Computed values

Formula & Symmetry & System & Functional & Calculated electronic band gap [eV] & experiment \\
\hline
Pt2Al & Pnma, no. 62 & - & HSE & 0.00 & - \\
niobium(III) nitride & Fm-3m, no. 225 & - & LDA (VWN) & 0.00 & band gap 0 eV (δ, cubic, a metal, no gap) \\
LaAlB2O6 & R-3, no. 148 & - & HSE & 7.21 & - \\
Zr6PdSe2 & P-62m, no. 189 & under 10 GPa pressure & HSE & 0.00 & - \\
KCu2PO4 & I-42m & - & HSE & 2.38 & - \\
MgCuPI & Pmm2, no. 25 & - & SCAN & 0.00 & - \\
Cd2Mg6S5Te3 & P3m1, no. 156 & +1% (0001) biaxial strain & HSE & 1.45 & - \\
Hf8FeCoZn2 & I4/mmm, no. 139 & - & PBEsol+DMFT & 0.00 & - \\
Sr2OSe & P4/nmm & - & HSEsol & 3.38 & - \\
BaSrPt2Sn6 & Amm2, no. 38 & - & WC & 0.00 & - \\
Li3BiO4 & I4/mmm, no. 139 & - & evGW@r²SCAN & 3.17 & - \\
ZrSiC2 & Pmc2_1, no. 26 & - & HSE & 0.60 & - \\
BaCa2Sn & Cmcm & - & AM05 & 0.00 & - \\
BClBrI & P21/m & +1% biaxial strain in the (010) plane, other dimensions held & PBE0 & 5.25 & - \\
Co5Ni & Cmmm & - & HSE & 0.00 & - \\
InAl3P2As2 & R3m, no. 160 & - & mBJ & 2.03 & - \\
YScNb3C4 & Cm, no. 8 & -1.2% (001) biaxial strain & HISS & 0.00 & - \\
CaInSn & P6_3/mmc, no. 194 & under 0.5 GPa pressure & HISS & 0.00 & - \\
AuBi3O6 & P2/m, no. 10 & - & HSE & 2.30 & - \\
La2OsRhSi4 & Amm2 & - & HSE & 0.00 & - \\
gray arsenic & - & [1-100] axis strained uniaxially by +1% & rVV10 & 0.00 & unstrained As (amorphous): band gap 1.18 eV (300 K) \\
Ti2SiGeO8 & I-4m2, no. 119 & - & DSH & 5.29 & - \\
Pb2Zn3S5 & R3m & at 1.5 GPa & GGA-PBEsol & 0.49 & - \\
Ba2ZrGeO6 & P4/mmm, no. 123 & 33% unlike-species pairs, P4/mmm ordering & HSE12 & 3.99 & - \\